Q: What does RPBE ΔSCF on r²SCAN+rVV10 geometries give for a surface Ru atom (bonded to 2 H, O and 9 Ru; 1.1 Å below the adsorbate-free surface's top heavy atom) beside reacted SiH3(NMe2) (split into C2H7NSi (on Ru) and 2 × H (on Ru)) on (2×2)-O/Ru(0001) (0.25 ML, hcp hollow) (adsorbed at a surface density of 0.99 × 10¹⁴ per cm²) (remark: its lab check passed, but had no case like this; other products may be lower)?
A: The core-level Ru 3d5/2 binding energy (from the Fermi level, calibrated to one measured line) is 279.98 eV and the core-level Ru 3d5/2 binding-energy shift (relative to the substrate's own line) is -0.02 eV.